Calculated properties

HSE06 + Boltzmann transport with a constant relaxation time gives Y₂Rh₃Sn₅ (Cmc2₁) (relaxed using the r2SCAN functional, a the shortest axis and b the longest) (remark: the same calculation in r2SCAN missed its lab check on Hall coefficients for a constant mean free path; so anisotropic that a polycrystal's value can lie far from the mean) a normal Hall coefficient at 295 K (low field along a, negative for n-type conduction) of 6.06 ×10⁻¹⁰ m³/C, a low-field ordinary Hall constant at 295 K for a field applied along the b direction (positive if hole-like) of 3.30 ×10⁻¹⁰ m³/C, a low-field ordinary Hall coefficient R_H at 295 K for B ∥ c of 6.07 ×10⁻¹⁰ m³/C and a direction-averaged initial slope dρ_H/dB of the ordinary Hall resistivity at 295 K (negative if electron-like) of 5.14 ×10⁻¹⁰ m³/C. HSE06 (relaxed in HSE06) predicts that fluorine incorporated in place of oxygen in the amorphous InGaZnO₄ network (O site, original bond lengths 1.89 Å (Ga), 2.07 Å (Zn), 2.13 Å (In), 2.15 Å (Zn)) (remark: a learned potential made the glass; not checked against measurements; one site in one model) has a reaction energy for filling the oxygen vacancy with ½F₂ (charge state 0 → +1, Fermi level at the CBM, negative if favorable) of -4.29 eV. LC-ωPBE-D3(BJ)/SMD//B3LYP-D4 gives the aqueous cleavage of the Si-Si bond of Si(OH)-Si under the dimer of a nine-atom cage cut from Si(100) and capped with H (a cluster model of silicon) by HF (3 further explicit waters, etchant at 1 mol/L, associative path) (remark: this method missed its lab check) a free energy of the pre-reaction complex with respect to the isolated reactants at 25 °C of 17.0 kJ mol⁻¹, a Gibbs free energy of the first intermediate (adduct) relative to the separated reactants at 25 °C of 60.9 kJ mol⁻¹, a ΔG(TS2, Si–Si cleavage) vs. separated reactants at 25 °C of 93.8 kJ mol⁻¹, a ΔG(separated reactants → Int2) at 25 °C, with the bond cleaved and a new substituent on the central atom of 83.6 kJ mol⁻¹, a free energy at 25 °C of the third activated complex (2 hydrogen transfers) with the separated reactants taken as zero of 80.2 kJ mol⁻¹ and a G_rel of the product complex (25 °C, reference: infinitely separated reactants) of -69.3 kJ mol⁻¹. PBEsol + Landauer transport gives interstitial C at the asymmetric 22° grain boundary (10 -9 -1 7)/(5 -11 6 7) in hcp Ru (site ranked 42 of 101 from the most stable by a learned potential, 0.84 solute atoms per nm²) (remark: the same calculation in r2SCAN missed its lab check on pure metals' clean boundaries; the solute changed the boundary's structure) an excess specific resistance relative to the clean boundary of 0.034 fΩ m², a RA product of 0.701 fΩ m², a mean probability of electron backscattering into the (10 9̄ 1̄ 7) grain for incidence from that grain of 52.0 %, a mean probability of electron backscattering into the (5 1̄1 6 7) grain for incidence from that grain of 53.1 % and a Landauer conductance per unit cross-sectional area of 0.7496 ×10¹⁵ S/m². rev-vdW-DF2 predicts that SiF adsorbed on the Mo(321) surface has a shortest interfacial Si–Mo bond, adsorbate Si to surface Mo of 2.52 Å and an internal F-Si bond length of the adsorbate of 1.63 Å. PBEsol ΔSCF on r2SCAN+rVV10 geometries gives an O atom (in OH; bonded to H, and to Ta of the surface) of reacted H2O (split into OH (on Ta) and H (on N)) on bare cubic TaN(100), distorted (coverage 0.65 per nm²) (remark: not checked against measurements; the thin slab distorts; the surface is metastable, as it has a lower form; the slab is probably too thin, so it may be 0.4 eV off; other products may be lower) an oxygen 1s core-electron binding energy shift (ΔCEBE) from O bonded to 2 H in gaseous H₂O, after addition of the work function of the surface without adsorbate of -4.91 eV. r2SCAN + T-matrix and Boltzmann transport gives W(Al) in zinc-blende aluminum phosphide (charge state +1, 2 unpaired electrons, free-carrier scattering neglected, defect concentration 1 × 10²⁰ cm⁻³) (remark: this method missed its lab check on dopants that give free carriers; the defect's scattering is probably a little low; leaves out scattering by the defect's spin or reorientation) a mean inverse phonon lifetime at 1 THz from defect-induced force-constant changes alone of 0.033 ns⁻¹, a mean inverse phonon lifetime at 1.5 THz from defect-induced force-constant changes alone of 0.18 ns⁻¹, a mean inverse phonon lifetime at 2 THz from defect-induced force-constant changes alone of 0.65 ns⁻¹, a mean inverse phonon lifetime at 3 THz from defect-induced force-constant changes alone of 4.4 ns⁻¹, a mean inverse phonon lifetime at 4 THz from defect-induced force-constant changes alone of 16 ns⁻¹ and a mean inverse phonon lifetime at 6 THz from defect-induced force-constant changes alone of 29 ns⁻¹. BEEF-vdW on rescaled rev-vdW-DF2 geometries predicts that one Ni atom filling a single W vacancy 5.1 Å beneath the Si-terminated (112) facet of tetragonal-phase WSi₂ (remark: the same calculation in rev-vdW-DF2 missed its lab check on pure metals) has an energy change on replacing one W with Ni (solid W and ferromagnetic solid Ni reservoirs) of 1.36 eV.